First-principles data

orthorhombic niobium molybdenum nitride NbMoN2 [Pmma] / GGA-PBEsol / volume 10 Å³/atom
monoclinic vanadium silver indium phosphide VAgIn2P7 [P2_1/m] / GGA-PBE / energy of formation 0.0 eV/atom
zinc-blende NbN [F-43m] / PET-OMat-S (machine-learned potential) / energy relative to the WC type structure 433.6 meV/atom
1T-CrSe2, -0.75% biaxial strain parallel to (0001) / DFT-LDA / net moment 0.7 μB/atom